Simulation summary

When the reaction SiH3Cl* → SiH2Cl* + H* on Ni/Si-terminated NiSi(111) precovered with 1.9 Me-amd per nm² (1.54 nm² cell, Me-amd: N,N'-dimethylacetamidinate) is calculated with harmonic transition-state theory on optB88-vdW//rev-vdW-DF2 (remark: the same calculation in rev-vdW-DF2 missed its lab check on clean surfaces' barriers; the layer rearranges into a higher form than its reference, and a lower one may exist; the search may have missed a lower arrangement of the layer; the barrier may be too low, as DFT didn't follow the whole path; getting through the layer probably has a higher barrier), the log10 of the backward rate constant in s⁻¹ (300 °C, per site at unit coverages) is 1.8 and the log10 of the reaction probability per collision from the gas (300 °C, if the layer doesn't block it) is -0.6.
We ran harmonic transition-state theory on RPBE//rev-vdW-DF2 on the reaction CCHCH2CCCHCHC* → CCH2CHC* + CCHCHC* on Rh(211) precovered with 5.6 O per nm² (1.07 nm² cell) (remark: the layer rearranges into a higher form than its reference, and a lower one may exist; the barrier may be too high, as the path starts above the reactants' lowest state; the saddle has no imaginary mode on a rigid slab; the surface itself rearranges; the search may have missed a lower arrangement of the layer) and found that its log10 of the backward rate constant in s⁻¹ (300 °C, per site at unit coverages) is -1.4.
When the step HCHO* → HCO* + H* on DMPD-precovered Ru(0001) (1.3 DMPD/nm²) (1.59 nm² cell, dmpd: 2,4-dimethylpentadienyl) is calculated with harmonic transition-state theory on RPBE//rev-vdW-DF2 (remark: an adsorbed state may be short-lived), the log10 of the backward rate constant in s⁻¹ (300 °C, per site at unit coverages) is 6.8.
We ran harmonic transition-state theory on optB88-vdW//rev-vdW-DF2 on the reaction SiFCH3* → CH3* + SiF* on Si/Ti-terminated C54-TiSi2(131) (axes a < b < c) (remark: the same calculation in rev-vdW-DF2 missed its lab check on barriers; a reactant or product has no intact minimum) and found that its log10 of the backward rate constant in s⁻¹ (300 °C, per site at unit coverages) is 8.9.
When the reaction Ir(cod)(Cp)* → Ir(cyclo[CCH2CH2CHCHCH2CH2CH])(Cp)* + H* on Ir(111) (cod: 1,5-cyclooctadiene) is calculated with harmonic transition-state theory on rev-vdW-DF2 (remark: this method missed its lab check on barriers; an adsorbate's ring lies on the surface, and has nearly left its metal), the log10 of the backward rate constant in s⁻¹ (300 °C, per site at unit coverages) is -12.5.